Within rev-vdW-DF2, the reaction Me-amd* → CH3CNCH3* + CH3N* on Al-terminated NiAl(100) (Me-amd: N,N'-dimethylacetamidinate) is found to have a breaking N-C bond distance at the TS of 1.98 Å, a ν‡ (magnitude of the imaginary frequency, fixed slab) of 274 1/cm, a q_ads(TS), net Bader charge of -2.36 e and a zero-point energy correction to the forward activation energy of -0.06 eV.